formula & space group & system & method & result \\
\hline
Ag2CdGeSe2Te2 & C2 & Pb substituting for Ag, 1 in 8 & r2SCAN meta-GGA & a-axis lattice constant 14.00 Å; unit cell dimension b 6.197 Å; length of lattice vector c 6.059 Å; mean dopant-site bond length (CN = 4) 3.014 Å; lattice volume change on a per-atom basis 2.300 % \\
KCdAs(1 0 0) surface & P4/nmm, no. 129 & slab thickness = 4.5 Å & HSE06 hybrid DFT & average nearest-neighbor distance 2.825 Å; vertical distance between the film's topmost and bottommost nuclei 3.177 Å; shortest nearest-neighbor distance 2.650 Å \\